Computed values

| Formula | Case | Method | Remark | Result |
|---|---|---|---|---|
| otherwise Cl-covered Ge(001)-2×1 | reaction Si3H8(g) → Si2H5* + SiH3* (dissociative adsorption) at the two atoms of one dimer (bare Ge and bare Ge), 2.56 nm² cell | RPBE//r²SCAN+rVV10 | r2SCAN+rVV10 missed its lab check on barriers; one fragment hasn't reached its own site | activation energy from the adsorbed state 0.81 eV |
| amorphous SiO<sub>2</sub> with a surface OH density of 4.1 nm⁻² | reaction O-H* + O-Mg(OH)* → (O)2Mg* + H2O (condensation; following O-H* + MgCp2 → O-Mg(C5H5)* + CpH and then O-Mg(C5H5)* + H2O → O-Mg(OH)* + CpH; the grafted Mg is bonded to one O and two OH of the surface), calculated in a cell of 1.45 square nanometers | r²SCAN+rVV10 | not checked against measurements; one patch of a glass that a learned potential made; the starting surface has a lower form | activation energy 0.08 eV; E<sub>a</sub>,rev (from adsorbed products) 0.21 eV; overall E<sub>a</sub> (max. rise from any state to a later state, incl. desorption) 1.12 eV |